At the HISS level, substitutional Ga on an Si site near the amorphous SiO$_{2}$/amorphous InGaZnO$_{4}$ interface (4-coordinated site (all O) in amorphous SiO$_{2}$, 1.0 Å away from interface 2) (remark: one site in one model; involves a charge at which the stack's own anions bond to each other; the same calculation in HSE06 missed its lab check) shows a (+1/-1) charge transition level above the VBM of amorphous InGaZnO$_{4}$ of 1.62 eV. According to HISS, N_O + H near the interface of amorphous Al$_{2}$O$_{3}$ on amorphous InGaZnO$_{4}$ (within non-crystalline InGaZnO$_{4}$, 6.6 Å from interface no. 2) (remark: one site in one model; a metastable level in HSE06; the passivant doesn't stay bonded at the defect; includes a wider rearrangement of the stack; the same calculation in HSE06 missed its lab check) has a (+1/0) charge transition level above the VBM of amorphous InGaZnO$_{4}$ of 1.48 eV.